Simulation summary

Formula & Space group & Functional & Relative energy of the half-Heusler phase [meV per atom] \\
\hline
NaCaSb & P6̄2m & DFT-r2SCAN & 3 \\